Computed values

r²SCAN shifted to the HSE06 gap run on NaCeSiS₄ (P2₁/m) finished: energy at which direct absorption first reaches 1 per micrometre = 3.55 eV, calculated E_onset − E_g = 0.10 eV, energy at which direct absorption first reaches 10 per micrometre = 5.67 eV, direct optical absorption coefficient α at λ = 589 nm = 0.00 per μm, η_max of an ideal 0.5 μm thick solar cell (direct transitions only) = 0.5 %